Simulation summary

| compound | space group | method | result |
|---|---|---|---|
| La3 Nb1 O7 | Cmcm | r2SCAN meta-GGA | minimum optical phonon frequency ω$_{min}$ at the Γ point (imaginary modes negative) -51.13 cm⁻¹; mean electronic dielectric constant ε$_{∞}$ 4.677; orientationally averaged refractive index in the long-wavelength limit 2.163 |
| Al3 Fe5 | Im-3m | PBEsol+DMFT | largest persistent d-electron local moment in the paramagnet 2.329 μB; max. instantaneous d moment 2.619 μB |